DFT results

Q: What does GAM give for a Cu-for-Si substitution (site 1 of 3) in 6H-SiC (1-in-24 replacement)?
A: The energy of substitution is 5.3 eV.

Q: What does MACE-MPA-0 (machine-learned potential) give for O substituting for C (site 2 of 2) in Zr8C3N2 (C2/m) (1 in 6)?
A: The energy of substitution is -3.0 eV.

Q: What does vdW-DF2 give for a Re-for-Ta substitution (site 2 of 2) in orthorhombic Ta3N5 (1-in-18 replacement) (remark: doubtful: it includes the strain energy of another functional's geometry)?
A: The energy of substitution is 4.4 eV.

Task: estimate the WC result for Ni substituting for Nb in A15 Nb3Ge (Pm-3n) (1 in 24) (remark: doubtful: it includes the strain energy of another functional's geometry).
Answer: energy of substitution -0.1 eV

Task: estimate the PBEsol result for a S-for-P substitution in tetragonal Pt5TiP (P4/mmm) (1-in-4 replacement).
Answer: energy of substitution 1.9 eV

Q: What does r2SCAN give for a Cs-for-Ba substitution (site 1 of 2) in 4H-RuBaO3 (P6_3/mmc) (1-in-8 replacement) (remark: doubtful: two programs disagree under PBEsol)?
A: The energy of substitution is 3.8 eV.

Task: estimate the r²SCAN+SOC result for a C-for-N substitution in hexagonal Ti5Ge3N (P6_3/mcm) (1-in-4 replacement).
Answer: energy of substitution 1.8 eV

Q: What does PBEsol give for a Pd-for-Ni substitution (site 1 of 5) in tetragonal Ni14FeCr (P4/mmm) (1-in-28 replacement)?
A: The energy of substitution is 0.3 eV.

Task: estimate the PBEsol result for an Au-for-Mo substitution in MAX-phase GaMo2C (1-in-16 replacement).
Answer: energy of substitution 2.0 eV

Q: What does PBEsol give for a Ti-for-In substitution (4-fold site) in brownmillerite In2Ba2O5 (1-in-8 replacement)?
A: The energy of substitution is -4.4 eV.

Task: estimate the PBEsol result for Cu substituting for Ag in AgAsO3 (R-3) (1 in 8).
Answer: energy of substitution 0.0 eV

Q: What does r2SCAN give for a Cd-for-In substitution (site 3 of 5) in tetragonal In12ScSr3 (P4/mmm) (1-in-24 replacement) (remark: doubtful: it includes the strain energy of another functional's geometry)?
A: The energy of substitution is 0.2 eV.

Q: What does HSE06 give for an Au-for-Pd substitution (next to 1 In, 6 Pd and 7 Ti) in trigonal InPd3Ti2 (P-3m1) (1-in-18 replacement)?
A: The energy of substitution is 0.6 eV.

Q: What does r²SCAN+D3(BJ) give for a Sc-for-Ta substitution (4-fold site) in triclinic W2Ta2S7Te (P1) (1-in-4 replacement)?
A: The energy of substitution is -0.3 eV.

Task: estimate the rMS-RPBEl result for a Pb-for-Ag substitution in rhombohedral Al4GaAg2 (R-3m) (1-in-8 replacement) (remark: doubtful: it includes the strain energy of another functional's geometry).
Answer: energy of substitution 1.5 eV

Q: What does HSE06 give for a Pb-for-Ti substitution in Cr3Si-type PtTi3 (1-in-24 replacement) (remark: doubtful: it includes the strain energy of another functional's geometry)?
A: The energy of substitution is 1.0 eV.

Q: What does r²SCAN+rVV10+SOC give for an As-for-Au substitution in monoclinic AuNiTe4 (P2/m) (1-in-4 replacement) (remark: doubtful: it includes the strain energy of another functional's geometry)?
A: The energy of substitution is 0.3 eV.

Task: estimate the r²SCAN+SOC result for a Sr-for-Hf substitution in cubic Zn3Hf3N (Fd-3m) (1-in-12 replacement) (remark: doubtful: it includes the strain energy of another functional's geometry).
Answer: energy of substitution 2.4 eV

Task: estimate the HSE06 result for a N-for-O substitution (3-fold site) in monoclinic BiNa2SbO4 (C2) (1-in-16 replacement) (remark: doubtful: it includes the strain energy of another functional's geometry).
Answer: energy of substitution 4.7 eV

Task: estimate the HSE06 result for a Rh-for-Ti substitution in cubic TiS2 (Fd-3m) (1-in-16 replacement) (remark: doubtful).
Answer: energy of substitution 3.3 eV

Q: What does r²SCAN+rVV10 give for a Mg-for-Co substitution in Heusler GaMnCo2 (1-in-16 replacement)?
A: The energy of substitution is 0.9 eV.

Q: What does PET-OMat-S (machine-learned potential) give for Ni substituting for Ag in RbAgZnSe2 (C2/m) (1 in 6)?
A: The energy of substitution is 1.0 eV.

Task: estimate the mBEEF result for a Te-for-As substitution (site 3 of 3) in trigonal Al5BN3As3 (P3m1) (1-in-12 replacement) (remark: doubtful: it includes the strain energy of another functional's geometry).
Answer: energy of substitution 1.6 eV

Task: estimate the r2SCAN result for Na substituting for Ca in Ca2Pd3AuAl4 (P-4m2) (1 in 8).
Answer: energy of substitution 1.4 eV

Q: What does vdW-DF2 give for a Cu-for-Fe substitution (site 1 of 3) in rhombohedral GaFe (R-3m) (1-in-13 replacement) (remark: doubtful: it includes the strain energy of another functional's geometry)?
A: The energy of substitution is 0.7 eV.

Q: What does PBEsol give for Sn substituting for Rh in KRhTe2 (R3m) (1 in 7)?
A: The energy of substitution is 0.7 eV.

Task: estimate the OFR2 result for a Mo-for-Zr substitution in hexagonal Cu5Zr (P6/mmm) (1-in-6 replacement) (remark: doubtful: it includes the strain energy of another functional's geometry).
Answer: energy of substitution 2.7 eV

Q: What does r²SCAN+D4 give for a Br-for-Cl substitution (6-fold site) in tetragonal LiCsCl2 (P4/nmm) (1-in-16 replacement)?
A: The energy of substitution is 0.4 eV.

Q: What does r2SCAN give for an Ag-for-Au substitution (8-fold site) in monoclinic Al2Au3Sr3 (P2_1/m) (1-in-12 replacement)?
A: The energy of substitution is 1.1 eV.

Q: What does optB88-vdW give for an Au-for-Pd substitution in orthorhombic Ag5Pd (Cmmm) (1-in-6 replacement) (remark: doubtful: it includes the strain energy of another functional's geometry)?
A: The energy of substitution is 0.1 eV.

Task: estimate the HSE06 result for an In-for-Cu substitution in stannite ZnCu2GeSe4 (1-in-10 replacement) (remark: doubtful: it includes the strain energy of another functional's geometry).
Answer: energy of substitution 1.6 eV

Task: estimate the r2SCAN result for Ge substituting for Ti in Ti2C (Fd-3m) (1 in 32).
Answer: energy of substitution 2.9 eV